We ran PBEsol on Ga incorporated on the Ge sublattice (Ga_Ge) (site 2 of 3) in GeSi3 [R3, No. 146] (1 in 6) and found that its substitution energy is 0.50 eV.

We ran SevenNet-l3i5 (machine-learned potential) on Al substituting for Ge in GeSb2Se2Te2 [R3m] (1 in 4) (remark: doubtful: it includes the strain energy of another functional's geometry) and found that its substitution energy is -0.58 eV.

We ran r²SCAN+D3(BJ)-ATM on Y incorporated on the Mg sublattice (Y_Mg) in ZnMgO2 [Pmc21, No. 26] (1 in 8) (remark: doubtful) and found that its substitution energy is -0.27 eV.

We ran PBE on Hf substituting for Ta in Ta2NbN3 [R32] (1 in 8) (remark: doubtful: it includes the strain energy of another functional's geometry) and found that its substitution energy is -0.42 eV.

We ran PBEsol on P incorporated on the Ge sublattice (P_Ge) (next to 3 Ge and 1 Si) in SiGe [Imm2, No. 44] (under -1% of biaxial strain in the (001) plane ({10-10} on the underlying hexagonal axes), 1 in 16) (remark: doubtful: it includes the strain energy of another functional's geometry) and found that its substitution energy is 0.21 eV.

We ran MACE-MPA-0 (machine-learned potential) on N substituting for C in HfTiC2 [R-3m] (1 in 14) and found that its substitution energy is -2.01 eV.

When Al incorporated on the Si sublattice (Al_Si) in beta-Si3N4 [P63/m, No. 176] (1 in 12) is calculated with r²SCAN, the substitution energy is 1.42 eV.

When Ag incorporated on the Pt sublattice (Ag_Pt) in NiPtTi2Si2 [Pmn21, No. 31] (1 in 4) is calculated with PBEsol, the substitution energy is 2.45 eV.

We ran PBE on W incorporated on the Zr sublattice (W_Zr) in TiZrHfN3 [P3m1, No. 156] (1 in 4) (remark: doubtful: it includes the strain energy of another functional's geometry) and found that its substitution energy is 3.70 eV.

When H substituting for N in Hf4CN3 [Pm-3m] (1 in 12) is calculated with MACE-MPA-0 (machine-learned potential), the substitution energy is 3.50 eV.

We ran PET-OMat-S (machine-learned potential) on Ge incorporated on the P sublattice (Ge_P) in Al2PAs [P3m1, No. 156] (under +1.2% of biaxial strain in the (0001) plane, 1 in 9) and found that its substitution energy is 1.80 eV.

We ran LDA on Cl incorporated on the O sublattice (Cl_O) (next to 1 Nb and 2 Ta) in NbTaO5 [Pmc21, No. 26] (1 in 20) (remark: doubtful: it includes the strain energy of another functional's geometry) and found that its substitution energy is 2.89 eV.

We ran PBE on Hf substituting for In in rock-salt InN [Fm-3m] (1 in 16) (remark: doubtful: it includes the strain energy of another functional's geometry) and found that its substitution energy is -4.00 eV.

When Sn substituting for In in zinc-blende InP [F-43m] (1 in 16) is calculated with r²SCAN (remark: doubtful), the substitution energy is 1.57 eV.

When Au substituting for Hg in Cu3HgC [R-3m] (1 in 7) is calculated with PBE, the substitution energy is -0.50 eV.

We ran SevenNet-0 (machine-learned potential) on Cl incorporated on the Te sublattice (Cl_Te) in PdTe2 [Pa-3, No. 205] (1 in 16) (remark: doubtful: it includes the strain energy of another functional's geometry) and found that its substitution energy is -0.18 eV.

We ran r²SCAN on Hg incorporated on the Mg sublattice (Hg_Mg) in Al5Mg2 [I4/mmm, No. 139] (1 in 10) (remark: doubtful: it includes the strain energy of another functional's geometry) and found that its substitution energy is 0.24 eV.

When Pt substituting for Ru in TaRu2Al [P4/mmm] (1 in 16) is calculated with SCAN (remark: doubtful: it includes the strain energy of another functional's geometry), the substitution energy is 0.35 eV.

When Sb incorporated on the Se sublattice (Sb_Se) in WTaS3Se [P3m1, No. 156] (1 in 4) is calculated with r²SCAN+rVV10 (remark: doubtful: it includes the strain energy of another functional's geometry), the substitution energy is 2.31 eV.

When As incorporated on the Si sublattice (As_Si) in WGeSi [I4mm, No. 107] (1 in 9) is calculated with PBEsol, the substitution energy is 0.94 eV.

When As incorporated on the Sn sublattice (As_Sn) in GeSiCSn [P3m1, No. 156] (1 in 9) is calculated with PBEsol, the substitution energy is 1.50 eV.

When Pb substituting for In in InGa3Se2S2 [P3m1] (1 in 4) is calculated with PBE+D3(BJ), the substitution energy is 1.59 eV.

We ran PBE on Sn incorporated on the Sb sublattice (Sn_Sb) in a sheet of GeBiSbSe4 (1 in 4) (remark: doubtful: it includes the strain energy of another functional's geometry) and found that its substitution energy is -0.36 eV.

When Ga incorporated on the In sublattice (Ga_In) in chalcopyrite InLiTe2 (1 in 8) is calculated with r²SCAN, the substitution energy is 0.19 eV.